Simulation summary

Within r²SCAN+U, Sr2PuVO6 (P2_1/c) is found to have a sizes of spin moments (with spin-orbit coupling, Pu) of 3.33 μB, a sizes of spin moments (with spin-orbit coupling, V) of 0.84 μB and a net spin moment (with spin-orbit coupling) of 4.84 μB per formula unit.
Within DFT-r2SCAN, Ca2Pd3ZnSn4 (P-4m2) is found to have an interband ε2 (0.5 eV) of 63, an interband ε2 (0.75 eV) of 35, an interband ε2 (1 eV) of 25, an interband ε2 (1.25 eV) of 18, an interband ε2 (1.5 eV) of 15 and an interband ε2 (2 eV) of 9.1.
potassium trifluoroberyllate (KBeF3) (P2_12_12_1) was studied in DFT-r2SCAN, where its distance to the next valence band equals 0.00 eV.
Pu2Te4O11Cl2 (P-1) was studied in r²SCAN+U, where its electrons per atom (filled shells, Pu 6d) equals 1.4, its band centre from the valence band top (filled shells, Pu 6d) equals -3.31 eV, its electrons per atom (filled shells, Pu 5f) equals 4.7, its band centre from the valence band top (filled shells, Pu 5f) equals -1.30 eV, its electrons per atom (filled shells, Te 5s) equals 1.4 and its band centre from the valence band top (filled shells, Te 5s) equals -8.22 eV.